rev-vdW-DF2 on r²SCAN+rVV10 geometries predicts that individual Au atom on free-standing graphene with a pore-6 defect (six atoms of one ring removed) and 6 O substitutionals on the rim sites (remark: the same calculation in r2SCAN+rVV10 missed its lab check; the saddle is unconfirmed) has a ΔE_TS for atom permeation, referenced to the gas-phase atom of 0.08 eV and a transition-state energy for passing through the sheet, relative to an adatom on the pristine sheet of 0.45 eV.

rev-vdW-DF2 on r²SCAN+rVV10 geometries gives one Zn atom on free-standing graphene with a six-atom hole (one ring) whose 6 rim atoms each carry one F (remark: the same calculation in r2SCAN+rVV10 missed its lab check) a ΔE_TS for atom permeation, referenced to the gas-phase atom of 3.45 eV and a transition-state energy for passing through the sheet, relative to an adatom on the pristine sheet of 3.58 eV.